Compound	Case	Functional	Remark	Shortest bond from adsorbate O to surface Mo [Å]	O-H bond length within the adsorbate [Å]	O-O bond length within the adsorbate [Å]
H₂O₂ adsorbed on Mo(110) with an O precoverage of 10.7 nm⁻²	1.12 nm² cell	rev-vdW-DF2	an adsorbed state may be short-lived; the layer has a lower arrangement that the search missed	2.30	0.99	1.48